DFT results

1. bare Cu(111), O atom (bonded to C; O-C 1.17 Å; one of 6 alike) of intact adsorbed Co2(CO)8, coverage 1.14 per nm²: r²SCAN on r²SCAN+rVV10 geometries (remark: at best metastable, as a reacted form is lower) Bader effective charge of oxygen in the ground state -1.13 e, Q<sub>Bader</sub> of O (final state, incl. core-hole charge) -0.75 e, change in adsorbate Bader electron population from the ground state to the core-hole state (overestimates electron transfer) 0.96, CLS_max − CLS_min for O 1s over like atoms (initial state) 0.17 eV
2. wurtzite AlN (No. 186), Be atom occupying an Al lattice site adjacent to an Y atom occupying an Al lattice site, charge 0, spin 1/2, about C1 symmetry, nucleus: N with 1 Be at 1.79 Å and 3 Al at 1.88 to 1.89 Å, 2.61 Å from the atom with the most spin: HSE06 hybrid DFT a<sub>iso</sub>(¹⁴N) 17.4 MHz, ¹⁴N anisotropic hyperfine constant b (A∥ = a + 2b) 8.17 MHz, C<sub>Q</sub>(¹⁴N) 1.13 MHz, nuclear quadrupole coupling asymmetry η 0.17, atomic spin population (Voronoi partitioning) 0.155 electrons, integrated s spin density inside the atomic PAW sphere 0.008 electrons
3. one adsorbed Zr atom on the bare (110) surface of InP: r²SCAN+rVV10 (remark: the adatom is metastable, as it's lower once it enters or rearranges the surface; it lies within the top layers, so is no ordinary adatom) d<sub>min</sub>(adatom–P) at the lowest-energy adsorption site 2.52 angstrom, z<sub>ad</sub> − z<sub>top</sub>(clean) at the lowest-energy site -0.09 angstrom, Bader charge at the preferred adsorption site 1.52 e, magnitude of the adatom's Hirshfeld magnetic moment (spin only) at the lowest-energy site 0.00 μB
4. monoclinic Ga<sub>2</sub>O<sub>3</sub>, Fe atom occupying a Ga lattice site adjacent to a S atom occupying an O lattice site, charge 0, spin 5/2, on the O site with 3 Ga at a mean 1.91 Å and the Ga site with 6 O at a mean 2.00 Å, about C1 symmetry, nucleus: Ga with 4 O at 1.83 to 1.86 Å, 3.35 Å from the atom with the most spin: HSE06 hybrid DFT (remark: the isotropic part lacks core polarization) Fermi contact term for ⁶⁹Ga 5.59 MHz, axial hyperfine coupling constant b of ⁶⁹Ga (with A∥ = a + 2b) 0.71 MHz
5. hexagonal SiC (No. 186), decohesion between adjacent (10-14) planes, Si/C-terminated surface pair of 4H, formed by parting adjacent atomic layers originally 0.16 Å apart: r2SCAN meta-GGA rigid decohesion energy at an opening of 1.05 Å 6.108 J m⁻², rigid decohesion energy at an opening of 1.4 Å 7.679 J m⁻², rigid decohesion energy at an opening of 1.9 Å 8.751 J m⁻², rigid decohesion energy at an opening of 2.6 Å 9.238 J m⁻², rigid decohesion energy at an opening of 3.6 Å 9.344 J m⁻²
6. crystalline InGaZnO<sub>4</sub> (R3m) at a substitutional Sb doping level of 3.1×10²¹/cm³ (Ga-site fraction 25%), crystal with separate Ga and Zn layers, neutral dopants in a periodic supercell, undoped r2SCAN lattice parameters, C<sub>s</sub> site symmetry, without SOC: LAK on r²SCAN geometries (remark: not checked against measurements) M<sub>rms</sub>·V<sub>cell</sub> for dopant scattering of electrons (q = 1.12 Å⁻¹, states 2.69 eV from E<sub>c</sub>) 68 eV Å³
7. ZrF<sub>4</sub> (amorphous), reaction Zr* + 4 F* + 3 CH3OH(g) → Zr vacancy + ZrF(OCH3)3(g) + 3 HF(g) at a top Zr atom (originally bonded to 6 F), cell area 1.39 nm²: ωB97M-V//r²SCAN+rVV10 (remark: r2SCAN+rVV10 missed its lab check on which materials etch; one site of one small amorphous model) ΔE<sub>rxn</sub> per atom removed (overall reaction) 4.26 eV
8. adsorbate-free Ge(100) with buckled Ge-Ge dimers in a p(2×2) arrangement, surface Ge atom (bonded to 3 Ge, and to C of the adsorbate; 0.4 Å below the adsorbate-free surface's top heavy atom; one of 2 alike) beside the adsorbed product of the step AlMe2* → AlMe* + Me* (earlier: AlMe3 monomer dissociates at its bond to Me), surface coverage 0.78 nm⁻²: r²SCAN+rVV10 (remark: the product may have lower forms) shortest Ge–Ge bond length 2.44 angstrom, maximum bond distance r<sub>max</sub>(Ge–Ge) 2.51 angstrom, d(Ge–C_ads) 1.97 angstrom
9. perovskite SrZrO3 with 1 In for Zr and 1 Ta for Zr in 8 formula units, lowest arrangement found, stress-free, space group P-1: DD-PBE0 on r²SCAN+rVV10 geometries (remark: not checked against measurements) calculated bandgap energy 5.1 eV
10. the gas-phase protolysis MoI4 + HCOOH → Mo(HCOO)I3 + HI: ωB97X-D3(BJ) R_Mo–I (reacting bond in reactant 1) 2.53 angstrom, Mayer bond order in reactant 1 of the Mo–I bond involved in the reaction 1.28, Mo Hirshfeld charge (first reactant) 0.34 e, second reactant's reacting H–O bond length 0.97 angstrom, Mayer bond index for the H-O bond that reacts in the second reactant 0.95
11. fluorinated (-111) surface of monoclinic HfO<sub>2</sub> with 18.3 fluorine atoms per square nanometer, recoil ejection of F from the surface, topmost F, bonded to 1 surface Hf atom, initial velocity along the outward normal, 1.31 nm² supercell, T = 0 K: r2SCAN meta-GGA interatomic distance in the F–Hf bond to the surface before momentum transfer 1.88 angstrom, atoms-in-molecules (AIM) charge on the kicked F before the impulse -0.64 e, mean Bader charge on the bonded Hf neighbors before the kick 2.73 e
12. ScF3(100) at its sixfold site, reaction Sc* + 3 F* + HI(g) → Sc vacancy + ScF2I(g) + HF(g) at a top Sc atom (originally bonded to 6 F), 1.62 nm² cell: rev-vdW-DF2//r²SCAN+rVV10 (remark: r2SCAN+rVV10 missed its lab check on which materials etch; includes a rearrangement of the surface; the vacancy's form may be peculiar to r2SCAN+rVV10) ΔE<sub>rxn</sub> per atom removed (overall reaction) 4.59 eV